{"formula": "Pb adatom on free-standing 1H-WS2 monolayer with a W monovacancy", "case": "at the relaxed adatom position", "xc": "r2SCAN+rVV10", "remark": "this method missed its lab check", "out-of-plane distance from the centre plane of the sheet [Å]": 3.04}
{"formula": "NH2/NH-terminated β-Si3N4(10-10) (4.5 NH2/nm², 4.5 NH/nm²)", "case": "etch step (*N)3Si(NH2) + HF(g) → (*N)3SiF + NH3(g) (HF replacing NH2), 1.32 nm² supercell", "xc": "HSE06-D3(BJ)//r2SCAN+rVV10 with a CCSD(T) cluster correction", "remark": "not checked against measurements", "ΔE_ads prior to reaction (< 0 when bound) [eV]": -0.69, "reaction energy from separated reactants to separated products [eV]": -0.95, "ΔE_rxn from isolated reactants to adsorbed products (before desorption) [eV]": -1.36, "E_des of the gaseous product [eV]": 0.41}